[transition-state theory on rev-vdW-DF2//r2SCAN+rVV10] α-quartz SiO2(0001) with 9.7 geminal silanols per nm², etch step (*O)SiF3 + FNO(g) → *ONO + SiF4(g) (FNO breaking the last Si-O back bond; once the site has reacted with 1 HF), 1.44 nm² cell (remark: r2SCAN+rVV10 missed its lab check on barriers; a lower path may exist): log10 of the rate of crossing the barrier in s⁻¹ (from the gas at 1 Torr, per free site, 25 °C) = -12.1, log10 of the rate of crossing the barrier in s⁻¹ (from the gas at 1 Torr, per free site, 250 °C) = -6.7, log10 of the rate of crossing the barrier in s⁻¹ (from the gas at 1 Torr, per free site, 600 °C) = -3.7
[transition-state theory on r2SCAN+rVV10] Si3N4 (amorphous, surface NH2: 4.3 nm⁻², surface NH: 4.3 nm⁻²), etch step (*N)SiF3 + HF(g) → *NH + SiF4(g) (HF breaking the last Si-N back bond, with a neighbouring group of the surface as the proton's relay; once the site has reacted with 2 HF), at the Si atom initially coordinated to three F at 1.57, 1.58 and 1.59 Å and one N at 1.68 Å, breaking the 1.68 Å bond, 1.16 nm² supercell (remark: this method missed its lab check on barriers; a higher saddle may lie on the way; its edge-sharing tetrahedra may be unusually reactive; one patch of a glass that a learned potential made; one site of one small amorphous model; the reference surface relaxed to a lower form; the surface is metastable, as it has a lower form): log10 of the rate of crossing the barrier in s⁻¹ (from the gas at 1 Torr, per free site, 250 °C) = 4.7, log10 of the rate of crossing the barrier in s⁻¹ (from the gas at 1 Torr, per free site, 600 °C) = 3.5, log10 of the rate constant of crossing the barrier in s⁻¹ (from the adsorbed state, 25 °C) = 3.2, log10 of the rate constant of crossing the barrier in s⁻¹ (from the adsorbed state, 250 °C) = 6.9, log10 of the rate constant of crossing the barrier in s⁻¹ (from the adsorbed state, 600 °C) = 8.8
[transition-state theory on RPBE//r2SCAN+rVV10] mono-H-terminated Ge(111), one H per top-layer Ge, etch step (*Ge)3GeCl + HF(g) → (*Ge)2GeClF + *GeH (HF breaking the Ge-Ge back bond), 1.25 nm² supercell (remark: r2SCAN+rVV10 missed its lab check on barriers): log10 of the rate of crossing the barrier in s⁻¹ (from the gas at 1 Torr, per free site, 25 °C) = -33.6, log10 of the rate of crossing the barrier in s⁻¹ (from the gas at 1 Torr, per free site, 250 °C) = -18.0, log10 of the rate of crossing the barrier in s⁻¹ (from the gas at 1 Torr, per free site, 600 °C) = -9.5